Computed values

At the r2SCAN level, a L12 Pt<sub>3</sub>Sn(111) slab [Pm-3m] (remark: on (111), nearest to Pt) shows a r2SCAN dissociative adsorption energy of H<sub>2</sub>S (adjacent fragments) of -0.94 eV.

At the r2SCAN level, orthorhombic cesium carbide CsC<sub>8</sub> [Fddd] shows a formation energy of -0.1 eV atom⁻¹. When CsC8 (phase not stated) is measured, the formation enthalpy is -83.2 kJ/mol.

At the r2SCAN level, a rhombohedral Th<sub>2</sub>NS(10-17) slab [R-3m] shows a work function Φ of 2.7 eV.

According to HSEsol, tetragonal Ag<sub>2</sub>MgGeSe<sub>4</sub> [I-4] has a mean atomic volume of 25 A^3/atom.

At the r2SCAN+U+rVV10 level, monoclinic Cu<sub>10</sub>Al<sub>11</sub>SiO<sub>23</sub>F [Pm] shows a G-modulus of 67 GPa and a Young modulus of 173 GPa.

At the HSE06 level, KLaWO5 [P212121] shows a computed smallest direct band-gap energy E<sub>g</sub>,dir of 4.95 eV.

At the r2SCAN level, a tetragonal ordered Mg<sub>0.5</sub>Zn<sub>0.5</sub>O(001) slab [P4/nmm] shows a surface formation energy of 0.8 J m-2.

At the r2SCAN+U+rVV10 level, CuSe2O6 [Cc] (remark: the magnetic order is undecided) shows a largest atom-resolved magnetic moment of 0.73 μB, a saturation magnetisation μ_0M_s of 0.09 T and an E(lowest non-FM order) − E(FM) of 0.0 meV per magnetic atom.

At the HSE06 level, Ba2RuO3 [Immm] shows a computed smallest direct band-gap energy E<sub>g</sub>,dir of 1.69 eV.

At the HSE06 level, Mg4VO5 [I4/m] shows a formation energy of -2.7 eV atom⁻¹.

According to LDA, trigonal Li<sub>5</sub>Au<sub>4</sub> intermetallic [P-3m1] has a mean atomic volume of 14 A^3/atom.

At the r2SCAN level, tetragonal iron chromium nitride Fe<sub>3</sub>CrN<sub>4</sub> [P-4m2] shows a magnetic moment per atom of 0.2 μ_B/atom.

According to r2SCAN, Mn16Ni47B [I4/mmm] has a magnetic moment per atom of 1.4 μ_B/atom.

According to r2SCAN, cubic rhodium selenide Rh<sub>2</sub>Se [Fm-3m] has a mean atomic volume of 16 A^3/atom.

At the r2SCAN+rVV10 level, tetragonal BaPb<sub>4</sub>Bi<sub>5</sub>Cu<sub>5</sub>O<sub>10</sub>Se<sub>5</sub> [P4/n] shows a ρ of 8.71 g/cm³ and an E<sub>coh</sub> of 4.02 eV atom⁻¹.

According to r2SCAN, a neutral vacant C site (VC) in rhombohedral ordered Ge<sub>0.125</sub>Si<sub>0.875</sub>C [R3m] (in the carbon-rich limit) has an energy of formation of 3.0 eV.

At the r2SCAN level, cubic nickel copper zinc nitride Ni<sub>6</sub>CuZnN<sub>2</sub> [Pm-3m] shows a computed bandgap of 0.0 eV.

According to r2SCAN with the RPA's correction, a neutral vacant O site (VO) in cubic strontium bismuth aluminum oxide Sr<sub>2</sub>BiAlO<sub>6</sub> [Fm-3m] has an oxygen vacancy energy E<sub>vac</sub> with the random-phase approximation (RPA) correction of 1.79 eV.

At the the study of doping limits (r2SCAN, against HSE06's band edges) level, orthorhombic ordered Sn<sub>0.25</sub>Ge<sub>0.75</sub>O<sub>2</sub> [Cmmm] shows a p-type pinning level E<sub>pin</sub> − E<sub>VBM</sub> of 0.91 eV and an E<sub>C</sub> − E<sub>F</sub> at the n-type doping limit of -1.47 eV.

According to r2SCAN+rVV10, cubic indium tin telluride In<sub>4</sub>SnTe<sub>4</sub> [Pa-3] has a weighted surface energy γ̄ (Wulff shape) of 0.50 J m-2, a fractional area of the dominant set of symmetry-equivalent faces on the Wulff polyhedron of 41 %, a flatness of the Wulff polyhedron of 1, an equilibrium crystal shape (ECS) elongation of 1, an ECS sphericity of 0.96 and a formation energy of a 5-nanometer particle of -0.243 eV atom⁻¹.

At the r2SCAN level, cubic copper nickel silicide Cu<sub>2</sub>NiSi [F-43m] shows a ρ of 7.96 g/cm³, a formation energy ΔE<sub>cp</sub> relative to the most competing phases of 76 meV atom⁻¹, an E<sub>coh</sub> of 4.45 eV atom⁻¹ and a total DOS at the Fermi energy of 0.34 per eV per atom.

According to r2SCAN, ScCuSb [F-43m] has a mean atomic volume of 20 A^3/atom.

According to r2SCAN, triclinic Ni<sub>5</sub>Pt<sub>6</sub> intermetallic [P1] has an equilibrium crystal shape (ECS) elongation of 1.03, a flatness of the Wulff polyhedron of 1.01, a weighted surface energy γ̄ (Wulff shape) of 1.82 J m-2, a formation energy of a 5-nanometer particle of 0.120 eV atom⁻¹ and an ECS sphericity of 0.91.

According to r2SCAN, trigonal BaBe<sub>13</sub> intermetallic [P-3] has a ρ of 2.70 g/cm³, a formation energy ΔE<sub>cp</sub> relative to the most competing phases of 43 meV atom⁻¹, an E<sub>coh</sub> of 3.63 eV atom⁻¹ and a total DOS at the Fermi energy of 0.20 per eV per atom.

According to r2SCAN, a trigonal scandium indium boride ScInB(0001) slab [P-3m1] (remark: on (0001), next to In) has an E<sub>a</sub>(H<sub>2</sub>(g) dissociative adsorption, r2SCAN) of 1.26 eV, a TS energy for H<sub>2</sub> bond scission calculated with the r2SCAN meta-GGA of 1.26 eV and a r2SCAN dissociative adsorption energy of H<sub>2</sub> (adjacent fragments) of 0.63 eV.

At the HSE06 level, monoclinic WCdSr2O6 shows a computed bandgap of 4.7 eV.

According to r2SCAN, of the electrons alone, at long wavelengths, monoclinic WO<sub>3</sub> [P2<sub>1</sub>/c] has an optical birefringence of 0.318 and an index of refraction (n) of 2.307. In the lab, WO3 (P21/c) shows a size of the birefringence of 0.42 (single crystal, 298 K, maximum birefringence, modified Chaulnes method) and a refractive index of 2.3.

According to r2SCAN+rVV10, orthorhombic As<sub>2</sub>Te<sub>3</sub> [Pnn2] has a ρ of 5.76 g/cm³, a formation energy ΔE<sub>cp</sub> relative to the most competing phases of 29 meV atom⁻¹ and an E<sub>coh</sub> of 2.70 eV atom⁻¹. Experimentally, As2Te3 (C2/m) has a cohesive energy of 2.64 eV per atom (heats of formation). Experimentally, As2Te3 (monoclinic, C2/m) has a density of 6.25 g/cm³.

According to r2SCAN, tetragonal Hf<sub>4</sub>MnOs<sub>2</sub>Ir intermetallic [P4/mmm] has a magnetic moment per atom of 0.0 μ_B/atom.

At the r2SCAN+rVV10 level, tetragonal cesium yttrium nitride CsY<sub>18</sub>N<sub>18</sub> [P4/mmm] shows a mean atomic volume of 17 A^3/atom.

According to r2SCAN, harmonic, NdPaO4 [I41/amd] has a minimum optical phonon frequency at q = 0 (r2SCAN, imaginary given as negative) of 95 cm^-1, a largest vibrational wavenumber at the Brillouin-zone centre (r2SCAN, LO shift omitted) of 638 cm^-1, a lowest phonon frequency at cell-doubling wave vectors from r2SCAN (negative values denote imaginary modes) of 66 cm^-1, a phonon ω<sub>min</sub> (r2SCAN, negative if imaginary, else 0) of 0 cm^-1, a highest phonon frequency calculated with r2SCAN of 638 cm^-1 and a first moment of the normalized r2SCAN phonon density of states of 315 cm^-1.

According to r2SCAN, trigonal SrCuZnGaS<sub>4</sub> [P3<sub>1</sub>] has a ρ of 4.04 g/cm³, a formation energy ΔE<sub>cp</sub> relative to the most competing phases of 55 meV atom⁻¹ and an E<sub>coh</sub> of 3.89 eV atom⁻¹.